Relaxed structures from a DFT study of Zn at the coincidence interface of Mo(110) with Ti(0001)

They can include metastable forms and reference structures, such as a clean host or a free molecule. Learned potentials proposed many of the starting structures, and made any amorphous part.

A periodic cell (Mo89Ti56Zn), relaxed in r2SCAN with the first 29 atoms held:
146
Lattice="0 7.7175 0 -13.6428 0 0 -0.4604 0.2847 22.5876" pbc="T T T"
Ti -8.291 3.054 19.287
Ti -9.329 5.986 19.28
Ti -10.351 1.197 19.369
Ti -13.25 1.734 19.386
Ti -2.464 1.994 19.376
Ti -5.329 2.305 19.384
Ti -11.328 4.028 19.397
Ti -0.557 4.403 19.378
Ti -3.414 4.654 19.372
Ti -6.286 5.035 19.383
Ti -12.299 6.763 19.404
Ti -1.513 7.059 19.379
Ti -4.371 7.33 19.373
Ti -7.268 7.846 19.357
Mo -0.627 0.633 21.62
Mo -8.83 0.688 21.631
Mo -3.367 0.73 21.611
Mo -9.736 3.237 21.642
Mo -1.538 3.235 21.611
Mo -4.283 3.332 21.618
Mo -13.357 5.752 21.632
Mo -2.453 5.841 21.608
Mo -7.922 5.859 21.638
Mo -5.194 5.923 21.632
Mo -11.559 0.61 21.684
Mo -6.092 0.772 21.662
Mo -12.452 3.169 21.651
Mo -7.003 3.317 21.664
Mo -10.648 5.784 21.671
Mo -1.997 1.694 1.235
Mo -2.907 4.274 1.234
Mo -0.178 4.25 1.241
Mo -1.089 6.831 1.234
Mo -3.816 6.851 1.242
Mo -12.912 1.675 1.252
Mo -10.168 1.666 1.286
Mo -7.458 1.71 1.297
Mo -4.726 1.71 1.253
Mo -11.082 4.237 1.27
Mo -8.361 4.267 1.305
Mo -5.638 4.288 1.258
Mo -12 6.815 1.264
Mo -9.262 6.822 1.301
Mo -6.551 6.862 1.278
Mo -11.097 0.403 3.491
Mo -8.356 0.408 3.495
Mo -5.62 0.409 3.488
Mo -2.902 0.409 3.48
Mo -0.183 0.399 3.48
Mo -12.007 2.971 3.483
Mo -9.274 2.982 3.497
Mo -6.53 2.98 3.495
Mo -3.809 2.988 3.482
Mo -1.093 2.976 3.477
Mo -12.918 5.54 3.475
Mo -10.187 5.552 3.496
Mo -7.439 5.552 3.49
Mo -4.715 5.558 3.485
Mo -1.995 5.551 3.478
Mo -12.92 1.693 5.714
Mo -10.184 1.693 5.708
Mo -7.444 1.695 5.717
Mo -4.715 1.698 5.725
Mo -1.994 1.69 5.723
Mo -11.1 4.269 5.712
Mo -8.352 4.265 5.705
Mo -5.626 4.274 5.725
Mo -2.9 4.266 5.724
Mo -0.174 4.257 5.728
Mo -12.012 6.838 5.706
Mo -9.266 6.832 5.711
Mo -6.543 6.849 5.733
Mo -3.808 6.84 5.725
Mo -1.088 6.832 5.721
Mo -11.095 0.369 7.898
Mo -5.63 0.425 7.949
Mo -8.398 0.454 7.941
Mo -11.966 2.934 7.947
Mo -9.268 3.017 7.896
Mo -6.537 3.009 7.942
Mo -12.9 5.523 7.944
Mo -10.181 5.551 7.895
Mo -7.458 5.584 7.937
Mo -2.899 0.405 7.968
Mo -0.175 0.382 7.95
Mo -3.81 2.986 7.966
Mo -1.082 2.966 7.955
Mo -1.991 5.54 7.967
Mo -4.718 5.569 7.962
Mo -12.935 1.616 10.112
Zn -10.186 1.686 10.131
Mo -7.425 1.778 10.096
Mo -11.091 4.27 10.146
Mo -8.378 4.295 10.129
Mo -11.975 6.81 10.133
Mo -9.253 6.833 10.148
Mo -6.561 6.924 10.138
Mo -4.725 1.746 10.166
Mo -1.995 1.659 10.172
Mo -13.796 4.19 10.153
Mo -2.902 4.255 10.176
Mo -5.641 4.355 10.155
Mo -1.075 6.762 10.17
Mo -3.818 6.868 10.172
Ti -2.89 0.384 12.414
Ti -5.754 0.638 12.403
Ti -8.617 1.129 12.353
Ti -11.753 2.275 12.375
Ti -0.982 2.765 12.416
Ti -3.842 3.039 12.41
Ti -6.703 3.323 12.377
Ti -12.719 5.055 12.42
Ti -1.941 5.443 12.416
Ti -4.797 5.689 12.409
Ti -7.664 6.081 12.413
Ti -13.654 7.805 12.4
Ti -9.676 4.133 12.525
Ti -10.732 7.044 12.519
Ti -7.344 0.264 14.697
Ti -10.333 1.102 14.66
Ti -13.231 1.592 14.741
Ti -2.474 2.011 14.736
Ti -5.365 2.449 14.708
Ti -8.287 3.061 14.714
Ti -11.364 3.842 14.721
Ti -0.558 4.316 14.741
Ti -3.442 4.712 14.738
Ti -6.36 5.193 14.696
Ti -9.305 5.949 14.742
Ti -1.506 7.035 14.727
Ti -4.408 7.426 14.725
Ti -12.319 6.58 14.752
Ti -5.754 0.782 17.041
Ti -6.684 3.504 17.038
Ti -9.687 4.131 17.05
Ti -1.912 5.38 17.049
Ti -2.881 0.36 17.051
Ti -8.66 1.285 17.059
Ti -11.662 2.113 17.075
Ti -0.948 2.657 17.057
Ti -3.842 3.06 17.056
Ti -12.629 4.892 17.091
Ti -4.802 5.771 17.051
Ti -7.634 6.24 17.056
Ti -10.708 7.026 17.067
Ti -13.63 7.639 17.079

A periodic cell (Mo89Ti56Zn), relaxed in r2SCAN with the first 29 atoms held:
146
Lattice="0 7.7175 0 -13.6428 0 0 -0.4604 0.2847 22.5876" pbc="T T T"
Ti -8.291 3.054 19.287
Ti -9.329 5.986 19.28
Ti -10.351 1.197 19.369
Ti -13.25 1.734 19.386
Ti -2.464 1.994 19.376
Ti -5.329 2.305 19.384
Ti -11.328 4.028 19.397
Ti -0.557 4.403 19.378
Ti -3.414 4.654 19.372
Ti -6.286 5.035 19.383
Ti -12.299 6.763 19.404
Ti -1.513 7.059 19.379
Ti -4.371 7.33 19.373
Ti -7.268 7.846 19.357
Mo -0.627 0.633 21.62
Mo -8.83 0.688 21.631
Mo -3.367 0.73 21.611
Mo -9.736 3.237 21.642
Mo -1.538 3.235 21.611
Mo -4.283 3.332 21.618
Mo -13.357 5.752 21.632
Mo -2.453 5.841 21.608
Mo -7.922 5.859 21.638
Mo -5.194 5.923 21.632
Mo -11.559 0.61 21.684
Mo -6.092 0.772 21.662
Mo -12.452 3.169 21.651
Mo -7.003 3.317 21.664
Mo -10.648 5.784 21.671
Mo -1.995 1.688 1.234
Mo -0.176 4.245 1.24
Mo -2.906 4.268 1.235
Mo -3.813 6.845 1.238
Mo -1.088 6.825 1.236
Mo -12.912 1.67 1.253
Mo -10.167 1.658 1.286
Mo -7.456 1.702 1.298
Mo -4.723 1.703 1.251
Mo -11.082 4.231 1.27
Mo -8.362 4.26 1.303
Mo -5.639 4.281 1.261
Mo -11.999 6.808 1.264
Mo -9.263 6.813 1.297
Mo -6.55 6.855 1.278
Mo -11.096 0.392 3.489
Mo -8.355 0.394 3.492
Mo -5.618 0.393 3.486
Mo -2.908 0.402 3.486
Mo -0.18 0.386 3.478
Mo -12.003 2.959 3.482
Mo -9.272 2.971 3.493
Mo -6.527 2.966 3.483
Mo -3.805 2.972 3.478
Mo -1.09 2.964 3.478
Mo -12.916 5.532 3.478
Mo -10.176 5.536 3.501
Mo -7.439 5.541 3.49
Mo -4.71 5.546 3.479
Mo -1.994 5.539 3.478
Mo -12.917 1.675 5.719
Mo -10.181 1.669 5.707
Mo -7.447 1.662 5.687
Mo -4.733 1.698 5.749
Mo -1.991 1.668 5.715
Mo -8.33 4.229 5.734
Mo -0.18 4.239 5.72
Mo -11.098 4.252 5.706
Mo -5.613 4.269 5.694
Mo -2.899 4.252 5.718
Mo -12.008 6.816 5.715
Mo -9.269 6.818 5.705
Mo -6.53 6.824 5.709
Mo -3.802 6.822 5.72
Mo -1.088 6.816 5.722
Mo -11.074 0.356 7.914
Mo -8.349 0.429 7.906
Mo -5.622 0.374 7.944
Mo -11.981 2.931 7.93
Mo -9.298 2.96 7.897
Zn -6.526 2.988 7.921
Mo -12.897 5.503 7.944
Mo -10.165 5.527 7.897
Mo -7.465 5.577 7.916
Mo -2.906 0.371 7.966
Mo -0.17 0.373 7.952
Mo -1.086 2.942 7.959
Mo -3.766 2.963 7.955
Mo -4.736 5.509 7.951
Mo -1.989 5.53 7.966
Mo -12.897 1.584 10.126
Mo -7.434 1.661 10.118
Mo -4.754 1.754 10.126
Mo -11.074 4.201 10.14
Mo -8.31 4.25 10.076
Mo -11.997 6.746 10.118
Mo -6.525 6.887 10.121
Mo -10.16 1.648 10.163
Mo -1.992 1.642 10.179
Mo -13.805 4.156 10.153
Mo -2.902 4.247 10.176
Mo -5.634 4.329 10.16
Mo -9.258 6.809 10.154
Mo -3.815 6.849 10.178
Mo -1.074 6.758 10.169
Ti -2.905 0.398 12.404
Ti -5.761 0.679 12.383
Ti -11.743 2.292 12.423
Ti -0.996 2.77 12.416
Ti -3.859 3.053 12.403
Ti -6.713 3.384 12.378
Ti -12.718 5.072 12.406
Ti -1.946 5.449 12.415
Ti -4.798 5.734 12.432
Ti -7.702 6.139 12.384
Ti -13.679 7.797 12.409
Ti -8.703 1.292 12.477
Ti -9.703 4.189 12.484
Ti -10.735 7.117 12.477
Ti -7.326 0.288 14.701
Ti -10.378 1.108 14.738
Ti -13.254 1.609 14.743
Ti -2.488 2.027 14.73
Ti -5.398 2.479 14.695
Ti -8.313 3.135 14.719
Ti -11.366 3.865 14.738
Ti -0.56 4.334 14.736
Ti -3.449 4.733 14.737
Ti -6.379 5.23 14.693
Ti -9.339 6.006 14.727
Ti -12.319 6.597 14.744
Ti -1.527 7.045 14.729
Ti -4.412 7.471 14.726
Ti -5.759 0.797 17.044
Ti -6.686 3.524 17.039
Ti -4.808 5.789 17.049
Ti -7.646 6.258 17.047
Ti -2.883 0.374 17.055
Ti -8.661 1.303 17.063
Ti -11.679 2.134 17.09
Ti -0.957 2.672 17.058
Ti -3.852 3.071 17.053
Ti -9.698 4.157 17.052
Ti -12.644 4.908 17.092
Ti -1.919 5.39 17.052
Ti -10.717 7.033 17.072
Ti -13.63 7.653 17.076

A slab (Mo89Ti56Zn, net moment 15.3 μB), relaxed in r2SCAN with the first 29 atoms held:
146
Lattice="0 7.7175 0 -13.6428 0 0 0 0 33.23" pbc="T T F"
Ti -8.291 3.054 13.339
Ti -9.329 5.986 13.331
Ti -7.268 0.128 13.408
Ti -10.351 1.197 13.42
Ti -13.25 1.734 13.438
Ti -2.464 1.994 13.427
Ti -5.329 2.305 13.435
Ti -11.328 4.028 13.448
Ti -0.557 4.403 13.429
Ti -3.414 4.654 13.423
Ti -6.286 5.035 13.434
Ti -1.513 7.059 13.43
Ti -4.371 7.33 13.424
Ti -12.299 6.763 13.455
Mo -11.559 0.61 15.735
Mo -0.627 0.633 15.671
Mo -8.83 0.688 15.682
Mo -3.367 0.73 15.662
Mo -6.092 0.772 15.713
Mo -12.452 3.169 15.702
Mo -9.736 3.237 15.693
Mo -1.538 3.235 15.662
Mo -7.003 3.317 15.715
Mo -4.283 3.332 15.669
Mo -13.357 5.752 15.683
Mo -10.648 5.784 15.722
Mo -2.453 5.841 15.659
Mo -7.922 5.859 15.689
Mo -5.194 5.923 15.683
Ti -2.847 0.366 6.503
Ti -5.772 0.88 6.512
Ti -8.692 1.447 6.549
Ti -0.888 2.587 6.522
Ti -3.816 3.11 6.498
Ti -6.745 3.635 6.519
Ti -12.585 4.798 6.543
Ti -1.869 5.335 6.512
Ti -4.792 5.852 6.505
Ti -7.721 6.398 6.531
Ti -13.558 7.554 6.534
Ti -11.607 2.032 6.558
Ti -9.656 4.216 6.57
Ti -10.628 6.984 6.572
Ti -7.36 0.365 8.717
Ti -13.222 1.534 8.727
Ti -2.49 2.048 8.695
Ti -5.397 2.566 8.69
Ti -8.326 3.13 8.737
Ti -11.282 3.746 8.742
Ti -0.551 4.283 8.715
Ti -3.462 4.786 8.698
Ti -6.382 5.323 8.697
Ti -12.253 6.501 8.735
Ti -1.524 7.025 8.701
Ti -4.431 7.532 8.695
Ti -10.295 0.985 8.755
Ti -9.307 5.921 8.754
Ti -2.872 0.367 11.104
Ti -5.748 0.808 11.102
Ti -0.941 2.645 11.117
Ti -3.835 3.074 11.105
Ti -6.679 3.537 11.102
Ti -9.684 4.146 11.143
Ti -12.625 4.874 11.15
Ti -1.906 5.372 11.108
Ti -4.794 5.795 11.105
Ti -7.64 6.269 11.125
Ti -13.609 7.623 11.134
Ti -8.656 1.313 11.152
Ti -11.662 2.098 11.157
Ti -10.697 7.003 11.151
Mo -10.631 1.948 17.926
Mo -13.371 1.957 17.889
Mo -7.921 1.992 17.936
Mo -5.189 1.993 17.886
Mo -2.457 1.976 17.867
Mo -11.541 4.518 17.906
Mo -8.824 4.549 17.942
Mo -0.637 4.533 17.876
Mo -6.102 4.574 17.897
Mo -3.367 4.556 17.866
Mo -12.461 7.095 17.904
Mo -9.725 7.103 17.94
Mo -7.017 7.145 17.91
Mo -4.278 7.134 17.876
Mo -1.549 7.113 17.869
Mo -11.557 0.684 20.128
Mo -8.82 0.687 20.136
Mo -6.086 0.689 20.125
Mo -3.363 0.694 20.113
Mo -0.642 0.682 20.112
Mo -12.468 3.255 20.125
Mo -9.736 3.263 20.137
Mo -6.997 3.26 20.129
Mo -4.274 3.269 20.11
Mo -1.553 3.258 20.113
Mo -13.372 5.824 20.111
Mo -10.649 5.834 20.134
Mo -7.906 5.831 20.133
Mo -5.185 5.839 20.109
Mo -2.457 5.834 20.111
Mo -13.374 1.968 22.348
Mo -5.183 1.981 22.349
Mo -2.457 1.975 22.336
Mo -3.368 4.553 22.344
Mo -1.546 7.113 22.345
Mo -10.644 1.971 22.357
Mo -7.912 1.977 22.356
Mo -11.558 4.542 22.359
Mo -8.823 4.548 22.355
Mo -0.644 4.54 22.351
Mo -6.083 4.551 22.36
Mo -12.474 7.116 22.359
Mo -9.732 7.117 22.355
Mo -6.999 7.124 22.359
Mo -4.27 7.126 22.351
Mo -11.554 0.679 24.581
Mo -8.824 0.691 24.597
Mo -6.092 0.695 24.594
Mo -3.372 0.676 24.558
Mo -0.666 0.701 24.607
Mo -4.248 3.247 24.608
Mo -12.464 3.254 24.593
Mo -9.733 3.257 24.596
Mo -7.002 3.269 24.582
Mo -1.542 3.272 24.557
Mo -13.376 5.825 24.588
Mo -10.647 5.831 24.59
Mo -7.91 5.835 24.591
Mo -5.181 5.841 24.588
Mo -2.457 5.833 24.586
Mo -13.31 1.934 26.704
Mo -10.65 1.974 26.722
Mo -7.908 1.975 26.722
Mo -5.247 2.013 26.703
Mo -8.817 4.53 26.708
Mo -0.685 4.506 26.709
Mo -11.568 4.553 26.706
Mo -6.08 4.568 26.716
Mo -3.416 4.592 26.702
Mo -12.477 7.097 26.717
Mo -9.741 7.137 26.708
Mo -6.989 7.111 26.706
Mo -1.496 7.073 26.702
Mo -4.228 7.159 26.709
Zn -2.456 1.975 26.874

A slab (Mo90Ti56Zn, net moment 12.9 μB), relaxed in r2SCAN with the first 29 atoms held:
147
Lattice="0 7.7175 0 -13.6428 0 0 0 0 33.23" pbc="T T F"
Ti -8.291 3.054 13.339
Ti -9.329 5.986 13.331
Ti -7.268 0.128 13.408
Ti -10.351 1.197 13.42
Ti -13.25 1.734 13.438
Ti -2.464 1.994 13.427
Ti -5.329 2.305 13.435
Ti -11.328 4.028 13.448
Ti -0.557 4.403 13.429
Ti -3.414 4.654 13.423
Ti -6.286 5.035 13.434
Ti -1.513 7.059 13.43
Ti -4.371 7.33 13.424
Ti -12.299 6.763 13.455
Mo -11.559 0.61 15.735
Mo -0.627 0.633 15.671
Mo -8.83 0.688 15.682
Mo -3.367 0.73 15.662
Mo -6.092 0.772 15.713
Mo -12.452 3.169 15.702
Mo -9.736 3.237 15.693
Mo -1.538 3.235 15.662
Mo -7.003 3.317 15.715
Mo -4.283 3.332 15.669
Mo -13.357 5.752 15.683
Mo -10.648 5.784 15.722
Mo -2.453 5.841 15.659
Mo -7.922 5.859 15.689
Mo -5.194 5.923 15.683
Zn -9.857 4.609 4.774
Ti -2.862 0.358 6.478
Ti -5.792 0.884 6.505
Ti -8.722 1.466 6.541
Ti -11.561 2.101 6.486
Ti -0.865 2.584 6.522
Ti -3.808 3.105 6.463
Ti -6.836 3.617 6.463
Ti -12.51 4.796 6.464
Ti -1.894 5.343 6.478
Ti -4.867 5.821 6.544
Ti -7.813 6.323 6.467
Ti -13.539 7.515 6.526
Ti -10.595 6.981 6.56
Ti -9.653 4.201 7.102
Ti -7.328 0.305 8.698
Ti -13.213 1.495 8.698
Ti -2.497 2.042 8.673
Ti -5.359 2.588 8.657
Ti -0.576 4.323 8.674
Ti -3.461 4.771 8.684
Ti -6.481 5.278 8.7
Ti -12.225 6.475 8.73
Ti -1.535 7.026 8.681
Ti -4.433 7.525 8.684
Ti -10.331 1.085 8.773
Ti -8.172 3.003 8.921
Ti -11.479 3.716 8.891
Ti -9.312 6.094 8.946
Ti -2.873 0.367 11.097
Ti -5.748 0.815 11.092
Ti -0.933 2.654 11.1
Ti -3.817 3.065 11.105
Ti -6.613 3.519 11.126
Ti -9.701 4.114 11.062
Ti -1.922 5.374 11.107
Ti -4.788 5.788 11.097
Ti -7.585 6.24 11.146
Ti -13.641 7.623 11.133
Ti -8.654 1.22 11.158
Ti -11.699 2.084 11.168
Ti -12.676 4.896 11.16
Ti -10.771 7.028 11.163
Mo -10.629 1.949 17.925
Mo -13.37 1.957 17.889
Mo -7.923 1.991 17.934
Mo -5.19 1.994 17.886
Mo -2.457 1.976 17.866
Mo -11.543 4.519 17.91
Mo -8.824 4.548 17.943
Mo -0.636 4.533 17.875
Mo -6.104 4.572 17.896
Mo -3.369 4.557 17.867
Mo -12.459 7.097 17.902
Mo -9.724 7.103 17.941
Mo -7.016 7.144 17.914
Mo -4.279 7.134 17.875
Mo -1.548 7.112 17.869
Mo -11.558 0.685 20.131
Mo -8.821 0.688 20.137
Mo -6.088 0.691 20.124
Mo -3.365 0.694 20.108
Mo -0.643 0.682 20.112
Mo -12.466 3.253 20.123
Mo -9.736 3.262 20.139
Mo -6.996 3.261 20.131
Mo -4.273 3.269 20.111
Mo -1.551 3.259 20.108
Mo -13.375 5.824 20.117
Mo -10.649 5.833 20.136
Mo -7.907 5.832 20.136
Mo -5.181 5.84 20.116
Mo -2.458 5.835 20.106
Mo -2.457 1.975 22.346
Mo -3.365 4.547 22.345
Mo -0.642 4.547 22.347
Mo -4.273 7.12 22.347
Mo -1.55 7.12 22.346
Mo -13.376 1.975 22.35
Mo -10.644 1.974 22.361
Mo -7.912 1.975 22.36
Mo -5.181 1.975 22.352
Mo -11.555 4.546 22.36
Mo -8.822 4.547 22.36
Mo -6.091 4.548 22.356
Mo -12.466 7.119 22.355
Mo -9.733 7.119 22.361
Mo -7.002 7.12 22.359
Mo -11.556 0.689 24.595
Mo -8.823 0.688 24.599
Mo -6.09 0.688 24.594
Mo -3.365 0.689 24.588
Mo -0.641 0.689 24.589
Mo -12.466 3.262 24.593
Mo -9.734 3.261 24.599
Mo -7.001 3.261 24.596
Mo -4.273 3.261 24.59
Mo -1.549 3.261 24.587
Mo -13.375 5.834 24.591
Mo -10.646 5.834 24.597
Mo -7.912 5.834 24.598
Mo -5.182 5.833 24.592
Mo -2.457 5.834 24.587
Mo -13.375 1.978 26.719
Mo -10.646 1.978 26.72
Mo -7.912 1.972 26.719
Mo -5.182 1.972 26.718
Mo -2.457 1.975 26.718
Mo -8.824 4.547 26.719
Mo -6.091 4.544 26.719
Mo -3.364 4.545 26.718
Mo -11.556 4.55 26.72
Mo -0.641 4.55 26.718
Mo -12.466 7.123 26.719
Mo -9.734 7.122 26.719
Mo -7.001 7.116 26.719
Mo -4.272 7.117 26.718
Mo -1.549 7.121 26.718

A slab (Mo90Ti56Zn, net moment 13 μB), relaxed in r2SCAN with the first 29 atoms held:
147
Lattice="0 7.7175 0 -13.6428 0 0 0 0 33.23" pbc="T T F"
Ti -8.291 3.054 13.339
Ti -9.329 5.986 13.331
Ti -7.268 0.128 13.408
Ti -10.351 1.197 13.42
Ti -13.25 1.734 13.438
Ti -2.464 1.994 13.427
Ti -5.329 2.305 13.435
Ti -11.328 4.028 13.448
Ti -0.557 4.403 13.429
Ti -3.414 4.654 13.423
Ti -6.286 5.035 13.434
Ti -1.513 7.059 13.43
Ti -4.371 7.33 13.424
Ti -12.299 6.763 13.455
Mo -11.559 0.61 15.735
Mo -0.627 0.633 15.671
Mo -8.83 0.688 15.682
Mo -3.367 0.73 15.662
Mo -6.092 0.772 15.713
Mo -12.452 3.169 15.702
Mo -9.736 3.237 15.693
Mo -1.538 3.235 15.662
Mo -7.003 3.317 15.715
Mo -4.283 3.332 15.669
Mo -13.357 5.752 15.683
Mo -10.648 5.784 15.722
Mo -2.453 5.841 15.659
Mo -7.922 5.859 15.689
Mo -5.194 5.923 15.683
Zn -9.838 4.568 4.777
Ti -2.867 0.36 6.477
Ti -5.796 0.886 6.504
Ti -8.728 1.472 6.538
Ti -11.565 2.104 6.486
Ti -0.869 2.585 6.522
Ti -3.811 3.107 6.462
Ti -6.842 3.619 6.463
Ti -12.514 4.798 6.463
Ti -1.898 5.345 6.478
Ti -4.871 5.824 6.544
Ti -7.819 6.326 6.469
Ti -13.543 7.518 6.526
Ti -10.599 6.984 6.56
Ti -9.658 4.207 7.11
Ti -7.333 0.309 8.698
Ti -13.217 1.496 8.699
Ti -2.501 2.044 8.672
Ti -5.362 2.59 8.656
Ti -0.579 4.324 8.673
Ti -3.465 4.772 8.683
Ti -6.485 5.281 8.7
Ti -12.229 6.477 8.73
Ti -1.538 7.028 8.681
Ti -4.436 7.527 8.684
Ti -10.334 1.088 8.773
Ti -8.176 3.006 8.924
Ti -11.484 3.718 8.894
Ti -9.315 6.099 8.951
Ti -2.875 0.368 11.097
Ti -5.75 0.817 11.091
Ti -0.934 2.656 11.1
Ti -3.819 3.066 11.105
Ti -6.614 3.521 11.125
Ti -9.705 4.115 11.062
Ti -1.923 5.375 11.107
Ti -4.789 5.79 11.097
Ti -7.585 6.241 11.146
Ti -0.001 7.624 11.132
Ti -8.656 1.22 11.158
Ti -11.702 2.085 11.168
Ti -12.679 4.897 11.16
Ti -10.774 7.031 11.163
Mo -10.629 1.949 17.925
Mo -13.371 1.957 17.889
Mo -7.923 1.991 17.934
Mo -5.19 1.994 17.886
Mo -2.458 1.976 17.866
Mo -11.543 4.519 17.91
Mo -8.825 4.548 17.943
Mo -0.636 4.532 17.875
Mo -6.104 4.572 17.896
Mo -3.369 4.557 17.867
Mo -12.459 7.097 17.902
Mo -9.724 7.103 17.941
Mo -7.016 7.144 17.914
Mo -4.279 7.134 17.875
Mo -1.548 7.112 17.869
Mo -11.559 0.684 20.131
Mo -8.821 0.688 20.137
Mo -6.088 0.691 20.124
Mo -3.365 0.693 20.108
Mo -0.643 0.682 20.112
Mo -12.466 3.252 20.123
Mo -9.736 3.262 20.139
Mo -6.996 3.261 20.131
Mo -4.273 3.269 20.111
Mo -1.551 3.259 20.108
Mo -13.376 5.823 20.117
Mo -10.649 5.833 20.136
Mo -7.907 5.831 20.136
Mo -5.181 5.84 20.115
Mo -2.458 5.834 20.106
Mo -2.457 1.975 22.346
Mo -3.365 4.547 22.345
Mo -0.642 4.547 22.347
Mo -4.273 7.12 22.347
Mo -1.55 7.119 22.346
Mo -13.376 1.975 22.35
Mo -10.644 1.973 22.361
Mo -7.912 1.975 22.36
Mo -5.182 1.975 22.352
Mo -11.555 4.546 22.36
Mo -8.823 4.547 22.36
Mo -6.092 4.547 22.356
Mo -12.466 7.119 22.355
Mo -9.733 7.118 22.361
Mo -7.002 7.12 22.359
Mo -11.557 0.689 24.595
Mo -8.823 0.688 24.599
Mo -6.091 0.687 24.594
Mo -3.365 0.688 24.588
Mo -0.641 0.688 24.589
Mo -12.466 3.261 24.593
Mo -9.735 3.26 24.598
Mo -7.001 3.26 24.596
Mo -4.274 3.26 24.59
Mo -1.55 3.261 24.587
Mo -13.375 5.833 24.591
Mo -10.646 5.833 24.597
Mo -7.912 5.833 24.598
Mo -5.182 5.832 24.592
Mo -2.457 5.833 24.587
Mo -13.376 1.977 26.718
Mo -10.646 1.977 26.72
Mo -7.912 1.972 26.719
Mo -5.182 1.971 26.718
Mo -2.457 1.974 26.718
Mo -11.556 4.55 26.719
Mo -8.824 4.546 26.719
Mo -6.092 4.543 26.719
Mo -3.365 4.545 26.718
Mo -0.642 4.55 26.718
Mo -12.466 7.122 26.719
Mo -9.735 7.121 26.719
Mo -7.002 7.116 26.719
Mo -4.272 7.117 26.718
Mo -1.55 7.121 26.718

A slab (Mo90Ti56Zn, net moment 12.7 μB), relaxed in r2SCAN with the first 29 atoms held:
147
Lattice="0 7.7175 0 -13.6428 0 0 0 0 33.23" pbc="T T F"
Ti -8.291 3.054 13.339
Ti -9.329 5.986 13.331
Ti -7.268 0.128 13.408
Ti -10.351 1.197 13.42
Ti -13.25 1.734 13.438
Ti -2.464 1.994 13.427
Ti -5.329 2.305 13.435
Ti -11.328 4.028 13.448
Ti -0.557 4.403 13.429
Ti -3.414 4.654 13.423
Ti -6.286 5.035 13.434
Ti -1.513 7.059 13.43
Ti -4.371 7.33 13.424
Ti -12.299 6.763 13.455
Mo -11.559 0.61 15.735
Mo -0.627 0.633 15.671
Mo -8.83 0.688 15.682
Mo -3.367 0.73 15.662
Mo -6.092 0.772 15.713
Mo -12.452 3.169 15.702
Mo -9.736 3.237 15.693
Mo -1.538 3.235 15.662
Mo -7.003 3.317 15.715
Mo -4.283 3.332 15.669
Mo -13.357 5.752 15.683
Mo -10.648 5.784 15.722
Mo -2.453 5.841 15.659
Mo -7.922 5.859 15.689
Mo -5.194 5.923 15.683
Zn -0.905 3.215 4.666
Ti -2.819 0.405 6.434
Ti -3.736 3.107 6.408
Ti -5.742 0.863 6.529
Ti -8.685 1.444 6.518
Ti -11.685 2.028 6.467
Ti -6.757 3.635 6.478
Ti -12.66 4.74 6.452
Ti -1.842 5.327 6.499
Ti -4.776 5.795 6.511
Ti -7.734 6.38 6.513
Ti -13.575 7.576 6.486
Ti -9.71 4.198 6.6
Ti -10.638 6.997 6.557
Ti -0.908 2.567 6.971
Ti -5.414 2.605 8.648
Ti -7.374 0.351 8.7
Ti -10.278 1.011 8.716
Ti -8.311 3.117 8.72
Ti -11.364 3.701 8.721
Ti -3.417 4.729 8.697
Ti -6.396 5.313 8.684
Ti -12.232 6.45 8.692
Ti -1.533 7.097 8.688
Ti -4.412 7.469 8.678
Ti -13.09 1.426 8.849
Ti -2.673 1.978 8.821
Ti -9.319 5.919 8.751
Ti -0.522 4.415 8.85
Ti -0.953 2.62 11.034
Ti -2.894 0.336 11.117
Ti -5.742 0.813 11.083
Ti -8.654 1.304 11.15
Ti -3.875 3.081 11.109
Ti -6.7 3.533 11.098
Ti -9.688 4.141 11.135
Ti -12.584 4.864 11.148
Ti -1.94 5.378 11.114
Ti -4.813 5.783 11.106
Ti -7.643 6.273 11.121
Ti -10.708 7.021 11.141
Ti -13.623 7.558 11.127
Ti -11.631 2.088 11.161
Mo -10.629 1.95 17.925
Mo -13.37 1.958 17.888
Mo -7.923 1.991 17.935
Mo -5.19 1.994 17.886
Mo -2.457 1.977 17.867
Mo -11.542 4.519 17.91
Mo -8.825 4.548 17.943
Mo -0.635 4.533 17.875
Mo -6.104 4.573 17.895
Mo -3.368 4.557 17.866
Mo -12.458 7.098 17.902
Mo -9.724 7.104 17.941
Mo -7.016 7.144 17.914
Mo -4.278 7.135 17.875
Mo -1.547 7.112 17.87
Mo -11.558 0.685 20.131
Mo -8.821 0.688 20.137
Mo -6.088 0.692 20.123
Mo -3.365 0.694 20.108
Mo -0.642 0.682 20.113
Mo -12.466 3.253 20.123
Mo -9.736 3.263 20.139
Mo -6.996 3.261 20.131
Mo -4.273 3.27 20.111
Mo -1.551 3.259 20.108
Mo -13.375 5.824 20.118
Mo -10.649 5.833 20.137
Mo -7.907 5.832 20.136
Mo -5.181 5.841 20.115
Mo -2.457 5.835 20.106
Mo -2.457 1.975 22.346
Mo -3.364 4.548 22.345
Mo -0.641 4.548 22.347
Mo -4.272 7.12 22.347
Mo -1.55 7.12 22.346
Mo -13.375 1.975 22.35
Mo -10.644 1.974 22.362
Mo -7.912 1.975 22.36
Mo -5.181 1.975 22.352
Mo -11.555 4.546 22.36
Mo -8.822 4.547 22.36
Mo -6.091 4.548 22.356
Mo -12.466 7.12 22.355
Mo -9.733 7.119 22.361
Mo -7.001 7.121 22.359
Mo -11.556 0.689 24.595
Mo -8.823 0.689 24.599
Mo -6.09 0.688 24.594
Mo -3.365 0.689 24.588
Mo -0.64 0.689 24.589
Mo -12.466 3.262 24.593
Mo -9.734 3.261 24.599
Mo -7 3.261 24.596
Mo -4.273 3.261 24.59
Mo -1.549 3.261 24.587
Mo -13.374 5.834 24.591
Mo -10.646 5.834 24.597
Mo -7.911 5.834 24.598
Mo -5.181 5.833 24.592
Mo -2.457 5.834 24.587
Mo -13.375 1.978 26.719
Mo -10.645 1.978 26.72
Mo -7.912 1.972 26.72
Mo -5.181 1.972 26.718
Mo -2.456 1.975 26.718
Mo -8.823 4.547 26.719
Mo -6.091 4.544 26.719
Mo -3.364 4.546 26.718
Mo -11.556 4.55 26.72
Mo -0.641 4.55 26.718
Mo -12.466 7.123 26.719
Mo -9.734 7.122 26.72
Mo -7.001 7.117 26.72
Mo -4.272 7.117 26.718
Mo -1.549 7.122 26.718
